Simulation summary

transition-state theory on r2SCAN+rVV10 gives the reaction O-H* + O-GeH3* → (O)2GeH2* + H2 (later ligand exchange; following O-H* + Ge2H6 → O-GeH3* + GeH4; the grafted Ge is bonded to one O of the surface; GeH3 = germyl) on amorphous SiO2 with an areal OH density of 4.1 groups/nm² (A = 1.45 nm² per surface cell) (remark: this method missed its lab check on barriers; may be largely strain; one patch of a glass that a learned potential made) a log10 of the rate constant of crossing the barrier in s⁻¹ (100 °C) of -14.1, a log10 of the rate constant of crossing the barrier in s⁻¹ (200 °C) of -8.7, a log10 of the rate constant of crossing the barrier in s⁻¹ (300 °C) of -5.2 and a log10 of the rate constant of crossing the barrier in s⁻¹ (400 °C) of -2.7.